Computed values

With PBE+D3(BJ), we obtain for a two-dimensional (2D) nanosheet of Cl2 N2 Nb1 W1 [Cm] (1 monolayer) (remark: doubtful) a work function Φ of 4.2 eV.
With PBEsol, we obtain for Mg2 O8 Pt3 [R-3m] an a of 6.029 angstrom and a lattice parameter c of 14.51 angstrom.
With PBEsol, we obtain for Ge substituting for Al in wurtzite AlAs [P63mc] (1 in 18) (remark: doubtful) a net spin magnetisation per cell of 0.196 Bohr magnetons and a largest atomic spin magnetic moment of 0.021 Bohr magnetons.
Calculations on Fe1 O3 Sb1 [R3c] with HSE06 yield a calculated largest eigenvalue gap in the neighborhood of the Fermi level of 2.912 eV, a calculated E_gap (HOMO-LUMO) of 2.912 eV and a largest atomic spin magnetic moment of 4.114 Bohr magnetons.